Computed values

We ran transition-state theory on r2SCAN+rVV10 on one CO molecule in hydrogenated amorphous silicon carbide (a-SiC:H, 42 at.% H, Si$_{40}$C$_{44}$H$_{60}$ cell) (bottleneck of one cell, d(center–nearest atom) = 1.23 Å in the unperturbed host, guest–host d$_{min}$ = 1.87 Å for C···H) (remark: not checked against measurements; the glass is a bond-switching model; for the intact gas, which may also react with the glass; uncertain by an order of magnitude or more; a real film may be far more permeable) and found that its base-10 logarithm of the gas permeability of that cell in mol/(m·s·Pa) at 25 °C in the dilute limit is -31.0, its base-10 logarithm of the gas permeability of that cell in mol/(m·s·Pa) at 200 °C in the dilute limit is -25.3 and its base-10 logarithm of the gas permeability of that cell in mol/(m·s·Pa) at 400 °C in the dilute limit is -22.4. We ran transition-state theory on r2SCAN+rVV10 on one Ar atom in Si$_{32}$P$_{4}$O$_{74}$ model of phosphosilicate glass with one phosphorus atom per eight silicon atoms (diffusion bottleneck of a single cell, in an Si11P1O12 ring, centered 2.11 Å from the closest atom of the guest-free glass, closest contact d(Ar–O) = 2.59 Å) (remark: not checked against measurements; the glass is a bond-switching model; uncertain by an order of magnitude or more; a real film may be far more permeable) and found that its base-10 logarithm of the gas permeability of that cell in mol/(m·s·Pa) at 25 °C in the dilute limit is -31.3, its base-10 logarithm of the gas permeability of that cell in mol/(m·s·Pa) at 200 °C in the dilute limit is -24.9, its base-10 logarithm of the gas permeability of that cell in mol/(m·s·Pa) at 400 °C in the dilute limit is -21.7 and its base-10 logarithm of the gas permeability of that cell in mol/(m·s·Pa) at 900 °C in the dilute limit is -18.4. We ran transition-state theory on r2SCAN+rVV10 on one Kr atom in densified SiO$_{2}$ glass (single-cell bottleneck in a ring containing 7 silicon and 7 oxygen atoms, center-to-nearest-atom distance 1.91 Å in the pristine glass, closest approach 2.63 Å between Kr and O) (remark: not checked against measurements; the glass is a bond-switching model; uncertain by an order of magnitude or more; a real film may be far more permeable) and found that its base-10 logarithm of the gas permeability of that cell in mol/(m·s·Pa) at 25 °C in the dilute limit is -67.1, its base-10 logarithm of the gas permeability of that cell in mol/(m·s·Pa) at 200 °C in the dilute limit is -47.7, its base-10 logarithm of the gas permeability of that cell in mol/(m·s·Pa) at 400 °C in the dilute limit is -37.9 and its base-10 logarithm of the gas permeability of that cell in mol/(m·s·Pa) at 900 °C in the dilute limit is -27.9. When one Ar atom in a-GeS$_{2}$ (bottleneck of one cell, d(center–nearest atom) = 2.17 Å in the unperturbed host, guest–host d$_{min}$ = 3.23 Å for Ar···S) is calculated with transition-state theory on r2SCAN+rVV10 (remark: not checked against measurements; a learned potential made the glass; the top is approximate, as no saddle converged; uncertain by an order of magnitude or more; a real film may be far more permeable), the base-10 logarithm of the gas permeability of that cell in mol/(m·s·Pa) at 25 °C in the dilute limit is -23.6, the base-10 logarithm of the gas permeability of that cell in mol/(m·s·Pa) at 200 °C in the dilute limit is -20.0 and the base-10 logarithm of the gas permeability of that cell in mol/(m·s·Pa) at 400 °C in the dilute limit is -18.1. When one CH4 molecule in amorphous carbon-doped silicon oxide (SiCOH) with a methyl/Si molar ratio of one third (represented by Si$_{30}$C$_{10}$O$_{55}$H$_{30}$) is calculated with transition-state theory on rev-vdW-DF2 on r2SCAN+rVV10 geometries (remark: not checked against measurements; the glass is a bond-switching model; uncertain by an order of magnitude or more; a real film may be far more permeable; in some cells a lower path may be missing), the 5-cell median of log₁₀ permeability at 25 °C in the dilute limit, with permeability in mol·m/(m²·s·Pa) is -27.0, the 5-cell median of log₁₀ permeability at 200 °C in the dilute limit, with permeability in mol·m/(m²·s·Pa) is -22.4 and the 5-cell median of log₁₀ permeability at 400 °C in the dilute limit, with permeability in mol·m/(m²·s·Pa) is -19.9. When one H2O molecule in silicon-rich hydrogenated amorphous silicon nitride (SiN:H) with 13% H (modelled as Si52N56H16) (at one cell's bottleneck, in a ring of 8 Si and 6 N atoms, centred 1.73 Å from the nearest atom of the undisturbed glass, closest contact H to H 1.19 Å) is calculated with transition-state theory on r2SCAN+rVV10 (remark: not checked against measurements; the glass is a bond-switching model; may hold only below about 10^4 Pa; for the intact gas, which may also react with the glass; uncertain by an order of magnitude or more; a real film may be far more permeable), the base-10 logarithm of the gas permeability of that cell in mol/(m·s·Pa) at 25 °C in the dilute limit is -88.0. When one CO2 molecule in a-Si$_{4}$O$_{5}$N$_{2}$ is calculated with transition-state theory on r2SCAN+rVV10 (remark: not checked against measurements; a learned potential made the glass; for the intact gas, which may also react with the glass; uncertain by an order of magnitude or more; a real film may be far more permeable), the 5-cell median of log₁₀ permeability at 25 °C in the dilute limit, with permeability in mol·m/(m²·s·Pa) is -40.2, the 5-cell median of log₁₀ permeability at 200 °C in the dilute limit, with permeability in mol·m/(m²·s·Pa) is -31.2, the 5-cell median of log₁₀ permeability at 400 °C in the dilute limit, with permeability in mol·m/(m²·s·Pa) is -26.5 and the 5-cell median of log₁₀ permeability at 900 °C in the dilute limit, with permeability in mol·m/(m²·s·Pa) is -21.7. We ran transition-state theory on r2SCAN+rVV10 on one Kr atom in hydrogenated a-C containing 36 atom % H (C$_{96}$H$_{54}$ supercell) (one simulation cell's bottleneck, ring of 21 C atoms, centered 1.72 Å from the closest atom of the pristine glass, closest contact Kr···H = 2.11 Å) (remark: not checked against measurements; the glass is a bond-switching model; uncertain by an order of magnitude or more; a real film may be far more permeable) and found that its base-10 logarithm of the gas permeability of that cell in mol/(m·s·Pa) at 25 °C in the dilute limit is -62.8, its base-10 logarithm of the gas permeability of that cell in mol/(m·s·Pa) at 200 °C in the dilute limit is -44.8 and its base-10 logarithm of the gas permeability of that cell in mol/(m·s·Pa) at 400 °C in the dilute limit is -35.7. We ran transition-state theory on r2SCAN on r2SCAN+rVV10 geometries on one N2 molecule in a-SiCN:H with 21 at.% H (modeled as Si$_{46}$N$_{32}$C$_{26}$H$_{28}$) (remark: not checked against measurements; the glass is a bond-switching model; for the intact gas, which may also react with the glass; may be too low, as a cell with no path isn't counted; uncertain by an order of magnitude or more; a real film may be far more permeable; in some cells the gas only turns or shifts at the saddle, or the gas is partly an ion, which semilocal DFT favours, or the top is approximate, as no saddle converged) and found that its 4-cell median of log₁₀ permeability at 25 °C in the dilute limit, with permeability in mol·m/(m²·s·Pa) is -55.1, its 4-cell median of log₁₀ permeability at 200 °C in the dilute limit, with permeability in mol·m/(m²·s·Pa) is -40.5 and its 4-cell median of log₁₀ permeability at 400 °C in the dilute limit, with permeability in mol·m/(m²·s·Pa) is -33.0. We ran transition-state theory on PBE0-D3(BJ) on r2SCAN+rVV10 geometries on one H2O molecule in hydrogenated amorphous silicon nitride (a-SiN:H, 20 at.% H, Si$_{44}$N$_{62}$H$_{26}$ supercell) (remark: not checked against measurements; the glass is a bond-switching model; for the intact gas, which may also react with the glass; may be too low, as a cell with no path isn't counted; uncertain by an order of magnitude or more; a real film may be far more permeable; in some cells the gas reacts beyond the saddle) and found that its 4-cell median of log₁₀ permeability at 200 °C in the dilute limit, with permeability in mol·m/(m²·s·Pa) is -30.1 and its 4-cell median of log₁₀ permeability at 400 °C in the dilute limit, with permeability in mol·m/(m²·s·Pa) is -25.8. We ran transition-state theory on rev-vdW-DF2 on r2SCAN+rVV10 geometries on one He atom in a-Ta$_{2}$O$_{5}$ (remark: not checked against measurements; a learned potential made the glass; uncertain by an order of magnitude or more; a real film may be far more permeable; in some cells the barrier is only a lower bound for its path) and found that its 5-cell median of log₁₀ permeability at 25 °C in the dilute limit, with permeability in mol·m/(m²·s·Pa) is -29.2, its 5-cell median of log₁₀ permeability at 200 °C in the dilute limit, with permeability in mol·m/(m²·s·Pa) is -23.3 and its 5-cell median of log₁₀ permeability at 400 °C in the dilute limit, with permeability in mol·m/(m²·s·Pa) is -20.4. We ran transition-state theory on r2SCAN on r2SCAN+rVV10 geometries on one Kr atom in amorphous Si$_{42}$C$_{10}$O$_{64}$ cell representing H-free SiOC with 9 at.% C (remark: not checked against measurements; the glass is a bond-switching model; may hold only below about 10^4 Pa; uncertain by an order of magnitude or more; a real film may be far more permeable) and found that its 5-cell median of log₁₀ permeability at 25 °C in the dilute limit, with permeability in mol·m/(m²·s·Pa) is -42.2. We ran transition-state theory on rev-vdW-DF2 on r2SCAN+rVV10 geometries on one HF molecule in amorphous SiOCN containing 11 atomic percent hydrogen (modeled as Si$_{40}$O$_{40}$N$_{18}$C$_{10}$H$_{14}$) (remark: not checked against measurements; the glass is a bond-switching model; for the intact gas, which may also react with the glass; uncertain by an order of magnitude or more; a real film may be far more permeable; in some cells one of the path's saddles is unconfirmed, so the barrier may be too low, or the gas only turns or shifts at the saddle) and found that its 5-cell median of log₁₀ permeability at 200 °C in the dilute limit, with permeability in mol·m/(m²·s·Pa) is -13.0 and its 5-cell median of log₁₀ permeability at 400 °C in the dilute limit, with permeability in mol·m/(m²·s·Pa) is -13.1. We ran transition-state theory on r2SCAN+rVV10 on one HF molecule in bridged organosilica glass (SiCOH) with 25% CH$_{2}$ and 75% O bridges (simulated as Si$_{32}$C$_{16}$O$_{48}$H$_{32}$) (single-cell bottleneck in a ring containing 7 silicon and 7 oxygen atoms, center-to-nearest-atom distance 2.42 Å in the pristine glass, closest approach 1.59 Å between H and O) (remark: not checked against measurements; the glass is a bond-switching model; may hold only below about 10^2 Pa; uncertain by an order of magnitude or more; a real film may be far more permeable) and found that its base-10 logarithm of the gas permeability of that cell in mol/(m·s·Pa) at 25 °C in the dilute limit is -12.4. We ran transition-state theory on r2SCAN+rVV10 on one Ar atom in borosilicate glass with an atomic ratio B:Si = 4:15 (modeled as Si$_{30}$B$_{8}$O$_{72}$) (diffusion bottleneck of a single cell, in an Si6B2O8 ring, centered 2.02 Å from the closest atom of the guest-free glass, closest contact d(Ar–O) = 2.57 Å) (remark: not checked against measurements; the glass is a bond-switching model; uncertain by an order of magnitude or more; a real film may be far more permeable) and found that its base-10 logarithm of the gas permeability of that cell in mol/(m·s·Pa) at 200 °C in the dilute limit is -27.7, its base-10 logarithm of the gas permeability of that cell in mol/(m·s·Pa) at 400 °C in the dilute limit is -23.7 and its base-10 logarithm of the gas permeability of that cell in mol/(m·s·Pa) at 900 °C in the dilute limit is -19.6. We ran transition-state theory on r2SCAN+rVV10 on one Ne atom in amorphous SiBCN containing 8 atomic percent hydrogen (modeled as Si$_{28}$B$_{24}$N$_{54}$C$_{8}$H$_{10}$) (at the bottleneck in one glass model, encircled by 3 Si, 4 B, 1 C and 6 N atoms, centred 1.41 Å from the closest atom of the undistorted host, tightest contact 1.88 Å from guest Ne to host H) (remark: not checked against measurements; the glass is a bond-switching model; uncertain by an order of magnitude or more; a real film may be far more permeable) and found that its base-10 logarithm of the gas permeability of that cell in mol/(m·s·Pa) at 25 °C in the dilute limit is -27.3, its base-10 logarithm of the gas permeability of that cell in mol/(m·s·Pa) at 200 °C in the dilute limit is -22.3 and its base-10 logarithm of the gas permeability of that cell in mol/(m·s·Pa) at 400 °C in the dilute limit is -19.8.